DFT results

An inhibitor layer of butanethiol (bound by BuSH + OH* → C4H9S* + H2O) on model native oxide of Mo: a-MoO3, 4.1 OH nm⁻² (supercell area of 1.46 nm²) was studied in rev-vdW-DF2//r2SCAN+rVV10 (remark: r2SCAN+rVV10 missed its lab check on layers' densities and losses; one patch of a glass that a learned potential made; the full layer is unfavourable at 200 °C and 100 Pa; this layer may not form), where its reaction energy per added molecule (from 3.4 to 4.1 per nm²) equals 0.22 eV.

A Vac_Au center in face-centered cubic gold was studied in r²SCAN (remark: the same calculation in PBEsol missed its lab check), where its relaxation volume equals -6.9 Å³, its slope of the formation energy with tensile biaxial strain in the (111) plane equals 36 meV/% and its slope of the formation energy with tensile strain under uniaxial stress along [100] equals 4 meV/%.

The etch step (*Si)3Si• + NF3(g) → (*Si)3SiF + NF2(g) (the dangling bond taking F from NF3) on Si(111) surface with each topmost Si atom bonded to one H atom (in-plane cell area of 1.15 nm²) was studied in HSE06-D3(BJ)//r2SCAN+rVV10 (remark: not checked against measurements), where its adsorption energy before reaction (negative if bound) equals -0.12 eV, its reaction energy (from the separated reactants to the separated products) equals -3.18 eV, its reaction energy (from the separated reactants to the adsorbed products, before desorption) equals -3.29 eV and its desorption energy of the gaseous product equals 0.11 eV.

Within r²SCAN, the H_i-Hf_Si complex in α-quartz silicon dioxide (charge -1, C1 symmetry, local vibrational mode: the 2nd highest of 4) is found to have a share of the mode's kinetic energy (on the defect's H) of 0.90, a share of the mode's kinetic energy (on an O 2.16 Å from the defect's H) of 0.04, a share of the mode's kinetic energy (on a nearby O) of 0.02 and an angle of the motion from the c axis (for the defect's H) of 71 degrees.